CdZn6Se3Te4 in R3m / LDA / calculated E_gap: 0.0 eV
spinel Lu2CdSe4 / PET-OMat-S (machine-learned potential) / E_form: -1.5 eV atom⁻¹
Ga2AlP2As in I-4m2 / GFN1-xTB (tight binding) / volume per atom: 22 Å3/atom
GaAlN2 in P3m1, +2% uniaxial strain along [11-20] / GGA-PBEsol / strain energy: 3.941 meV per atom / uniaxial stress (tension positive): 5.830 GPa
Ga3P2As in P3m1 / GGA-PBEsol / ρ: 4.577 g cm⁻³ / average nearest-neighbor distance: 2.368 Å / lattice parameter along the a axis: 3.897 Å / unit-cell parameter c: 9.546 Å / mean distance between the gallium site and the 4 closest atoms: 2.387 Å
PdPt5Ge3 in Amm2 / GGA-PBEsol / lattice parameter along the a axis: 3.542 Å / b lattice parameter: 11.55 Å / unit-cell parameter c: 6.666 Å / ρ: 15.82 g cm⁻³ / average nearest-neighbor distance: 2.498 Å / shortest bond length from Ge to its first coordination sphere: 2.439 Å
GaHg in P213, +1% uniaxial deformation along [001] / GGA-PBE (remark: doubtful) / strain energy: -0.133 meV per atom
FeMnPdNi in Pmmm / GGA-PBEsol / electronic DOS in a window of about ±0.2 eV centered on the Fermi energy: 1.037 states/eV per atom / Fermi-surface average of vF: 3.105 10⁵ m/s / maximum local spin moment: 3.232 μ_B
Te4Se5 in P1, P1 chemical order, 22% hetero-pairs / PBE+D3 (remark: doubtful: it includes the strain energy of another functional's geometry) / E_form: 0.0 eV atom⁻¹
PbCdTe2 in R3m / SevenNet-l3i5 (machine-learned potential) / E_form: -0.4 eV atom⁻¹
Ni in Im-3m / r²SCAN / magnetic moment per atom: 0.6 μB per atom; vs expt.: Ni (bcc, Im-3m): saturation moment per atom = 0.52 μB (film under 3.5 nm thick on GaAs(001))
RuIr in P-6m2, -1% (0001) biaxial strain / GGA-PBE / volume per atom: 14 Å3/atom
TaMo2CN2 in P-6m2 / GGA-PBE / electronic DOS in a window of about ±0.2 eV centered on the Fermi energy: 0.306 states/eV per atom
ordered W0.5Mo0.5Te2 in Pmma / rev-vdW-DF2 / volume per atom: 26 Å3/atom
Ta2MoCd in Fm-3m / GGA-PBEsol (remark: without LO-TO splitting) / ω_max(Γ): 195 cm-1
tantalum pentoxide in Cmmm, uniaxial ε_[010] = +2%, ε⊥ = 0 / GGA-PBE / average nearest-neighbor distance: 1.961 Å / shortest bond length from Ta to its first coordination sphere: 1.936 Å / longest center-to-vertex distance in the Ta coordination polyhedron: 2.278 Å
SiO2 in C2, +2% biaxial strain in the (001) plane / PET-OMAD-S (machine-learned potential) / strain energy: 4.798 meV per atom / average in-plane stress (tensile positive): 2.259 GPa
Mg2Cd2I5Cl3, two-dimensional crystal, biaxial strain ε∥ = +1% / HSE06 / E_vac − E_CBM: 3.5 eV
ordered In0.5Ga0.5Te in I222, -4.5% (001) biaxial strain / GGA-PBE (remark: without LO-TO splitting) / ω_max(Γ): 203 cm-1
BaHfAl4 in F-43m / GGA-PBEsol / electronic DOS in a window of about ±0.2 eV centered on the Fermi energy: 0.733 states/eV per atom
Ga4AlAs5 in R3m, on the lattice of Ga4AlP5 / optB88-vdW / electron band mass: 0.07 mₑ
Mn3Co3Sn2 in Amm2, -1% (001) biaxial strain / GGA-PBEsol / electronic DOS in a window of about ±0.2 eV centered on the Fermi energy: 1.186 states/eV per atom / spin polarization near EF: -34.53 % / maximum local spin moment: 2.354 μ_B
Zr3TaSe8 in P2/m / PBE+D3(BJ) / E_form: -1.2 eV atom⁻¹
MgZnHgTe3 in C2221 / r2SCAN+D3(BJ)-ATM / electron band mass: 0.12 mₑ